Calculated properties

stannite-type Cu2ZnGeS4 by DD-r2SCANH with spin-orbit coupling -> DD-r²SCANH direct–fundamental gap difference Eg,dir − Eg 0.00 eV
monoclinic AlNbO4 in C2/m by DD-r2SCANH with spin-orbit coupling -> DD-r²SCANH direct–fundamental gap difference Eg,dir − Eg 0.24 eV
ordered Cd0.2Zn0.8O in P3m1 by DD-r2SCANH with spin-orbit coupling -> DD-r²SCANH direct–fundamental gap difference Eg,dir − Eg 0.00 eV
ordered Mg0.5Hg0.5Te in R3m by DD-r2SCANH with spin-orbit coupling -> DD-r²SCANH direct–fundamental gap difference Eg,dir − Eg 0.00 eV